DFT results

MACE-MPA-0 (machine-learned potential) predicts that Zr2TiPt9 in P-3m1 has a transverse acoustic velocity vT in polycrystalline form of 2.417 km s⁻¹ and a θD from the mean sound velocity of 318.5 K.

PET-OMat-S (machine-learned potential) gives HfZrTi6N8 in Fmmm a transverse acoustic velocity vT in polycrystalline form of 4.651 km s⁻¹ and a θD from the mean sound velocity of 707.8 K.

DFT-PBEsol gives Ru2RhCo3 in P3m1 a transverse acoustic velocity vT in polycrystalline form of 3.581 km s⁻¹ and a θD from the mean sound velocity of 517.4 K.

PBE0-1/3 predicts that MgIn2SeSTe2 in P1 has a transverse acoustic velocity vT in polycrystalline form of 1.799 km s⁻¹ and a θD from the mean sound velocity of 188.8 K.

EAM (force field) gives orthorhombic Co21Ni2Pt in Immm a transverse acoustic velocity vT in polycrystalline form of 2.525 km s⁻¹ and a θD from the mean sound velocity of 377.1 K.

MACE-MPA-0 (machine-learned potential) gives orthorhombic ordered Hf0.5Zr1.5Ti2Al3 in Imm2 a transverse acoustic velocity vT in polycrystalline form of 2.886 km s⁻¹ and a θD from the mean sound velocity of 365.6 K.

PET-OMat-S (machine-learned potential) predicts that orthorhombic Y4Co2NiGa in Pmm2 has a transverse acoustic velocity vT in polycrystalline form of 1.997 km s⁻¹ and a θD from the mean sound velocity of 242.5 K.

DFT-PBEsol gives rhombohedral Tl2InTiCl6 in R-3 a transverse acoustic velocity vT in polycrystalline form of 0.989 km s⁻¹ and a θD from the mean sound velocity of 108.8 K.

DFT-r2SCAN predicts that orthorhombic Ta6MoW4Co in Imm2 has a transverse acoustic velocity vT in polycrystalline form of 2.463 km s⁻¹ and a θD from the mean sound velocity of 323.5 K.

DFT-PBEsol predicts that CdZn2HgSTe3 in Amm2 has a transverse acoustic velocity vT in polycrystalline form of 1.714 km s⁻¹ and a θD from the mean sound velocity of 187.2 K.

DFT-r2SCAN predicts that orthorhombic YNiAlGa in Cmc21 has a transverse acoustic velocity vT in polycrystalline form of 3.199 km s⁻¹ and a θD from the mean sound velocity of 407.8 K.

PET-OMat-S (machine-learned potential) predicts that orthorhombic BaSrCo3O5 in Imm2 has a transverse acoustic velocity vT in polycrystalline form of 2.869 km s⁻¹ and a θD from the mean sound velocity of 397.1 K.